Computed values

We ran PBEsol on Ru substituting for Mg (4-fold site) in Mg3BN3 (P63/mmc) (1 in 18) and found that its net spin moment of the cell is 4 μB and its largest spin moment on one atom is 2.081 μB.
We ran PBEsol on a neutral indium vacancy defect (site 1 of 2) in Y2In3Al3N8 (P-4) (calculated in a cell of 32 atoms) and found that its net spin moment of the cell is 1 μB and its largest spin moment on one atom is 0.353 μB.
We ran WC on manganese at the zinc position (site 3 of 4) in CdZnTe2 (P1) (1 in every 8 substituted) and found that its net spin moment of the cell is 4.999 μB and its largest spin moment on one atom is 4.170 μB.
When a neutral nickel vacancy defect (site 1 of 3) in CrRh2Ni5 (Pbam) (calculated in a cell of 32 atoms) is calculated with r²SCAN+rVV10 (remark: doubtful: the cells may be in different spin or electronic states, so their differences needn't come from the stated change), the net spin moment of the cell is 19.06 μB.
When chromium at the titanium position in rutile TiO2 (P42/mnm) (1 in every 8 substituted) is calculated with PBEsol+SOC, the net spin moment of the cell is 1.999 μB, the largest spin moment on one atom is 1.890 μB and the largest orbital moment on one atom, in size is 0.075 μB.
We ran PBE0-1/3 on As substituting for O (1-fold site) in alpha-V2O5 (Pmmn) (1 in 20) and found that its net spin moment of the cell is 5 μB and its largest spin moment on one atom is 0.866 μB.
When selenium at the bromine position in Cs2SnBr2Cl4 (I4/mmm) (1 in every 8 substituted) is calculated with r²SCAN+D3(BJ), the net spin moment of the cell is 1 μB and the largest spin moment on one atom is 0.518 μB.
We ran r2SCAN on a neutral nitrogen vacancy defect (site 1 of 3) in Ga4Al2N5P (R3) (calculated in a cell of 24 atoms) and found that its net spin moment of the cell is 0.998 μB and its largest spin moment on one atom is 0.075 μB.
We ran PBEsol on vanadium at the titanium position (next to 1 S and 5 Se) in a sheet of Hf3Ti2S4Se6 (1 in every 4 substituted) (remark: doubtful: the moment doesn't fit the electron count, so bands are partly filled on this k-mesh) and found that its net spin moment of the cell is 1.667 μB and its largest spin moment on one atom is 1.239 μB.
When H substituting for O (4-fold site) in CaSc2MoO6 (R3) (1 in 24) is calculated with PBEsol, the net spin moment of the cell is 9 μB.
We ran rVV10 on manganese at the sulfur position (site 1 of 3) in TiS3 (P21/m) (1 in every 24 substituted) (remark: doubtful: the moment doesn't fit the electron count, so bands are partly filled on this k-mesh) and found that its net spin moment of the cell is 3.113 μB and its largest spin moment on one atom is 3.244 μB.
When H substituting for O (site 2 of 3) in CaSeO3 (P21/c) (1 in 24) is calculated with SOGGA, the net spin moment of the cell is 1 μB and the largest spin moment on one atom is 0.312 μB.